Simulation summary

delafossite copper aluminum oxide (space group R-3m) by RPBE -> formation energy from the elements -1.9 eV/atom
B3Cd4LuO10 (space group Cm), r2SCAN-optimized structure by G0W0 and the Bethe-Salpeter equation, for the lowest exciton, which may be dark or indirect (remark: estimated for the indirect exciton, with the direct one at 4.06 eV) -> calculated optical band gap 3.87 eV